Formula & Case & Functional & Remark & Result \\
\hline
platinum digermanide/c-BN(110) contact & - & r²SCAN with HSE06 band edges & this method failed its lab check & n-type SBH 2.45 eV; p-type SBH 3.34 eV \\
Ti2Ga on Si(001) & - & r²SCAN with HSE06 band edges & this method failed its lab check & n-type SBH 0.24 eV; p-type SBH 0.88 eV \\
tetragonal niobium arsenide (101) on top of orthorhombic CaNb$_{2}$O$_{4}$(010) & - & r²SCAN+rVV10 with HSE06 band edges & this method failed a lab check: a barrier's change between two metals on one substrate & n-type SBH 2.06 eV; p-type SBH 0.04 eV \\
strontium monosilicide/silicon(001) contact, with segregated Li & - & r²SCAN with HSE06 band edges & this method failed its lab check & n-type SBH 0.37 eV; p-type SBH 0.75 eV \\
Fm-3m YP(100) on Fd-3m Si(100) & - & r²SCAN+rVV10 with HSE06 band edges & this method failed a lab check: a barrier's change between two metals on one substrate & n-type SBH 0.44 eV; p-type SBH 0.67 eV \\
1L-ZrSe$_{2}$ in contact with ruthenium(10-11) & - & r²SCAN+rVV10 with HSE06 band edges & this method failed a lab check: a barrier's change between two contacts, against spectra & n-type SBH 0.444 eV; p-type SBH 0.598 eV \\
tantalum nitride (10-10) [P-6m2] on top of anti-Ruddlesden-Popper Ca$_{4}$P$_{2}$O(001) & - & r²SCAN+rVV10 with HSE06 band edges & this method failed a lab check: a barrier's change between two metals on one substrate & n-type SBH 0.89 eV; p-type SBH 1.15 eV \\
YGe on GaAs(001) & - & r²SCAN with HSE06 band edges & this method failed its lab check & n-type SBH 0.48 eV; p-type SBH 0.74 eV \\
CuAl/3C-SiC(001) contact & - & r²SCAN with HSE06 band edges & this method failed its lab check & n-type SBH 0.48 eV; p-type SBH 1.74 eV \\
Pd2Si on β-Ga2O3(100) & - & r²SCAN with HSE06 band edges & this method failed its lab check & n-type SBH 0.60 eV; p-type SBH 3.58 eV \\
Bi(0001) on Y2SiO5(001) (X2 oxyorthosilicate structure) & - & r²SCAN+rVV10 with HSE06 band edges & - & n-type SBH 3.66 eV \\
1L-HfS$_{2}$ in contact with Nb$_{2}$CS$_{2}$ & - & r²SCAN+rVV10 with HSE06 band edges & this method failed a lab check: a barrier's change between two contacts, against spectra & n-type SBH 0.786 eV; p-type SBH 1.267 eV \\
hexagonal nickel antimonide (10-11) on top of tetragonal strontium hydride chloride (001) & - & r²SCAN+rVV10 with HSE06 band edges & this method failed a lab check: a barrier's change between two metals on one substrate & n-type SBH 1.98 eV; p-type SBH 3.06 eV \\
titanium digermanide/gallium arsenide (001) contact & - & r²SCAN with HSE06 band edges & this method failed a lab check: a barrier's change between two contacts on one III–V crystal; this method failed a lab check: a barrier's change between two nitrides or other such compounds on Si or Ge & n-type SBH 0.47 eV; p-type SBH 0.75 eV \\
P substituting for Ge or Si at the PtSi(110)/Si$_{0.5}$Ge$_{0.5}$(111) interface & 1.25×10¹⁴ cm⁻² & hybrid DFT (HSE06) & the Fermi level reaches a band edge; a lone dopant may differ; an idealized interface; the same calculation in r2SCAN failed its lab check & electron SBH 0.92 eV; valence-band Schottky barrier 0.00 eV \\
Ga$_{2}$Mg$_{2}$O$_{5}$/gallium nitride interface & - & r²SCAN with hybrid band edges & a learned potential made the glass; this method failed a lab check: barrier for electrons & conduction-band edge of Ga$_{2}$Mg$_{2}$O$_{5}$ above that of GaN 0.453 eV \\